Calculated properties

copper (Fm-3m, cubic), Ti-Cl complex formed by replacing two Cu atoms with one Ti and one Cl, 108-site supercell, 4.00 Å apart, on lattice sites 3.57 Å apart, sharing no host neighbours by r²SCAN -> shortest Cl-Cu distance 2.40 Å, displacement of Cl off the lattice site 0.39 Å